Within HSE06 on r²SCAN geometries, a Ga atom (bonded to 5 O at 1.89 to 1.99 Å) in amorphous Ga-Zn oxide (Ga:Zn = 5:1) (defect-free, quenched sample 4) (remark: such values missed their lab check; a learned potential made the glass) is found to have a quadrupole coupling C_Q of ⁷¹Ga of 8.9 MHz.
A Ga atom (bonded to 4 O at 1.78 to 1.88 Å) in indium gallium oxide (amorphous, 1 In per 1 Ga) (pristine structure from quench run 8) was studied in r2SCAN (remark: such values missed their lab check; a learned potential made the glass), where its quadrupole coupling C_Q of ⁷¹Ga equals -11.7 MHz and its field-gradient asymmetry η equals 0.10.
Within r2SCAN, a Ga atom (bonded to 4 O; 3.58 Å from the defect) at an O vacancy (charge 0; the missing O was bonded to 2 In and 2 Ga; nearest metals Ga at 1.7 Å, In at 1.9 Å, Ga at 2.6 Å, In at 2.7 Å and Ga at 3.6 Å) in amorphous InGaZnO_x (In/Ga/Zn molar ratio 2/3/1) (remark: such values missed their lab check; a learned potential made the glass) is found to have a quadrupole coupling C_Q of ⁷¹Ga of 8.7 MHz and a field-gradient asymmetry η of 0.48.
Within HSE06 on r²SCAN geometries, a Ga atom (with a share of the trapped electrons; neighbours O at 1.89, 1.96, 1.97 and 2.17 Å; nearest metal Ga at 2.78 Å; 1.66 Å from the defect) at an O vacancy (charge 0; the missing O was bonded to 3 Ga; nearest metals Ga at 1.4 Å, Ga at 1.7 Å, Ga at 2.5 Å, Ga at 3.3 Å and Ga at 3.4 Å) in amorphous Ga2O3 (remark: such values missed their lab check; a learned potential made the glass) is found to have a quadrupole coupling C_Q of ⁷¹Ga of -11.5 MHz and a field-gradient asymmetry η of 0.77.
A Ga atom (bonded to 5 O; 3.54 Å from the defect) at an O vacancy (charge +2; the missing O was bonded to 1 In and 2 Ga; nearest metals Ga at 2.1 Å, In at 2.3 Å, Ga at 3.1 Å, Ga at 3.5 Å and In at 3.6 Å) in indium gallium oxide (amorphous, 1 In per 5 Ga) was studied in r2SCAN (remark: such values missed their lab check; a learned potential made the glass), where its quadrupole coupling C_Q of ⁷¹Ga equals 17.7 MHz and its field-gradient asymmetry η equals 0.41.
A Ga atom (bonded to 4 O at 1.82 to 1.89 Å) (the lower in coupling of 2 such) in gallium zinc oxide (amorphous, 1 Ga per 1 Zn) (pristine structure from quench run 7) was studied in r2SCAN (remark: such values missed their lab check; a learned potential made the glass), where its quadrupole coupling C_Q of ⁷¹Ga equals -19.1 MHz and its field-gradient asymmetry η equals 0.07.
Within r2SCAN, a Ga atom (bonded to 4 O; 2.88 Å from the defect) at an O vacancy with one H 2.7 Å away (charge -1; as H on metal; the missing O was bonded to 1 In and 2 Zn; the metals nearest to the vacant site are Zn at 1.2 Å, Zn at 1.8 Å, In at 2.3 Å, Ga at 2.9 Å and Ga at 2.9 Å) in amorphous InGaZnO4 (remark: such values missed their lab check; a learned potential made the glass; metals trap two of the electrons, and in HSE06 such forms are almost never as stable as charge +1) is found to have a quadrupole coupling C_Q of ⁷¹Ga of 18.1 MHz and a field-gradient asymmetry η of 0.26.
Within HSE06 on r²SCAN geometries, a Ga atom (bonded to 4 O at 1.80 to 1.94 Å) (the lower in coupling of 2 such) in indium gallium oxide (amorphous, 1 In per 2 Ga) (pristine structure from quench run 3) (remark: such values missed their lab check; a learned potential made the glass) is found to have a quadrupole coupling C_Q of ⁷¹Ga of 23.0 MHz.